Experiment gives Mn3GaN (cubic, Pm-3m) an ordered moment of 2.34 μB (for Mn, 4.2 K).
Q: What does PBEsol give for manganese gallium nitride (space group P4/mmm, no. 123) (remark: not the ground state)?
A: The density of states within about 0.4 eV of the Fermi level is 0.928 states/eV per atom and the largest spin moment on one atom is 1.532 μB.

Q: What does PET-OMAD-S (machine-learned potential) give for SnCs$_2$Cl$_4$IBr (space group I4mm, no. 107)?
A: The formation energy is -1.46 eV/atom.

Q: What does PBEsol give for Co$_2$CaO$_6$ (space group P$\bar{3}$1m, no. 162)?
A: The elastic constant C13 is 76.67 GPa, the elastic constant C33 is 128.1 GPa, the elastic constant C44 is 49.29 GPa, the largest spin moment on one atom is 1.118 μB, the Poisson's ratio (Hill average) is 0.308 and the longitudinal speed of sound in a polycrystal is 6.710 km/s.

Task: estimate the HISS result for bismuth oxyselenide (space group I4/mmm, no. 139) (+2% biaxial strain in the (100) plane) (remark: without LO-TO splitting).
Answer: highest zone-center phonon 442 cm-1

Task: estimate the LDA (VWN) result for cubic perovskite HgCsF$_3$ (-2.4% biaxial strain in the (111) plane).
Answer: electron effective mass 0.31 m_e

Q: What does PET-OMAD-S (machine-learned potential) give for tetragonal YNbO4 (space group I41/a) (+2.4% biaxial strain in the (001) plane, other dimensions held)?
A: The energy relative to the unstrained cell is 15.27 meV/atom and the mean in-plane stress, positive in tension is 7.901 GPa.

Q: What does OFR2 give for WPt5 (space group P-62m) (+3% uniaxial strain along [1-100])?
A: The density of states within about 0.2 eV of the Fermi level is 1.063 states/eV per atom, the energy relative to the unstrained cell is 9.881 meV/atom and the uniaxial stress, positive in tension is 6.503 GPa.

Task: estimate the PBEsol result for ordered Hf$_{0.5}$Zr$_{0.5}$WGe (space group I4mm, no. 107).
Answer: lowest optical phonon at the zone centre (negative if imaginary) 100.1 cm⁻¹

Task: estimate the r²SCAN+D3(BJ) result for ordered Zr$_{0.5}$Ti$_{0.5}$Te$_2$ (space group P2/m, no. 10) (-3% uniaxial strain along [001]).
Answer: energy relative to the unstrained cell 6.506 meV/atom and uniaxial stress, positive in tension -2.413 GPa

Task: estimate the r2SCAN result for CuAu-ordered Ga$_{0.5}$Al$_{0.5}$N (space group P$\bar{4}$m2, no. 115).
Answer: volume 10.9 Å³/atom

Q: What does HSE06 give for SnAg$_2$BaS$_3$Se (space group P1, no. 1)?
A: The formation energy is -0.89 eV/atom.

Q: What does HSE06 give for Ga$_2$Ge (space group C2/m, no. 12) (remark: doubtful: the cells may differ in a second way, such as a distortion that only some of them made, so their differences needn't come from the stated change)?
A: The density of states within about 0.2 eV of the Fermi level is 0.357 states/eV per atom and the mean Fermi velocity is 13.16 10⁵ m/s.

Q: What does DD-RSH-CAM give for CdLi$_2$I$_4$ (space group P$\bar{4}$2m, no. 111)?
A: The calculated band gap is 4.93 eV.

Q: What does MACE-MPA-0 (machine-learned potential) give for orthorhombic nickel germanide (+0.8% biaxial strain in the (010) plane)?
A: The lowest optical phonon at the zone centre (negative if imaginary) is 98.12 cm⁻¹.

Q: What does r2SCAN give for Sr2MgAlIn2 (space group Cm) (+1.5% uniaxial strain along [010])?
A: The longest distance from Sr to its first shell of neighbours is 4.318 Å and the mean transverse strain is -0.371 %.

Q: What does r2SCAN give for InBiAu (space group F$\bar{4}$3m, no. 216)?
A: The lowest optical phonon at the zone centre (negative if imaginary) is 77.64 cm⁻¹.

Task: estimate the HSE06 result for BiAlO$_4$ (space group Cmmm, no. 65).
Answer: calculated smallest direct gap 1.386 eV

Q: What does PBEsol give for ScCdSbTe (space group R3m, no. 160) (remark: doubtful)?
A: The hole mass (harmonic mean over directions) is 1.393 m_e.

Q: What does HSE06 give for ordered SnPbS$_{0.5}$TeSe$_{0.5}$ (space group Pm, no. 6)?
A: The calculated smallest direct gap is 1.254 eV and the hole mass (harmonic mean over directions) is 0.720 m_e.

Task: estimate the MACE-MPA-0+D3(BJ) (machine-learned potential) result for ordered CaS$_{0.75}$Se$_{0.25}$ (space group P4/mmm, no. 123) (at 0.5 GPa).
Answer: volume 23.1 Å³/atom

Q: What does r2SCAN give for ordered Ga$_{0.25}$Al$_{0.75}$As (space group R3m, no. 160)?
A: The lattice constant a is 4.014 Å, the lattice constant c is 39.31 Å, the density is 4.090 g/cm³ and the mean distance to the nearest neighbour is 2.457 Å.

Task: estimate the PET-OMat-S (machine-learned potential) result for Al$_2$RhRu$_2$Ti (space group Cmmm, no. 65) (remark: without LO-TO splitting).
Answer: highest zone-center phonon 335 cm-1

Task: estimate the HSE06 result for Pt$_6$MoMg (space group P4/mmm, no. 123).
Answer: density of states within about 0.2 eV of the Fermi level 0.438 states/eV per atom

Task: estimate the GW (G0W0@PBEsol) result for SnK$_2$Cl$_2$I$_4$ (space group C2/m, no. 12).
Answer: calculated smallest direct gap 2.268 eV